DFT results

According to ωB97M-V//r2SCAN+rVV10 with a CCSD(T) cluster correction, the reaction O-SiH3* + H2O + H2O → O-SiH2(OH)* + H2 + H2O (co-reactant's ligand exchange; following O-H* + SiH3(NiPr2) → O-SiH3* + HNiPr2; the grafted Si is bonded to one O of the surface) on α-cristobalite SiO$_2$(101) with single silanols (one OH per surface Si) at 4.9 per nm² (1.63 nm² cell) (remark: not checked against measurements) has a binding energy of both co-adsorbed molecules before reaction, negative if bound of -1.28 eV, an E$_{rxn}$ (separated products vs. separated reactants) of -1.02 eV, an energy of the adsorbed products relative to the separated reactants, before desorption of -1.72 eV and a total E$_{des}$ of the two product gases of 0.70 eV.